Formula; Symmetry; Theory; Incompressibility [GPa]
La6Rh3Pd; P2_1/m; r²SCAN; 46
Cd2AsI; Pna2_1; r²SCAN; 30
laihunite (Fe3Si2O8); -; r²SCAN; 130
Ir2Si; Pnma; r²SCAN; 303
antiperovskite Sc3InC; -; r²SCAN; 104
ZrSnSe4; Imm2; r2SCAN+rVV10; 29
CaLaGe2; Amm2; r²SCAN; 60
AgCuZnSnTe4; I-4; r2SCAN+rVV10; 51
TiGeTe6; C2/m; r2SCAN+rVV10; 25
MgCd2ZnSe4; I-4; r2SCAN+rVV10; 56
CuNbTe2; P21/m; r²SCAN; 70
TiCuSiAs; P4/nmm; r²SCAN; 131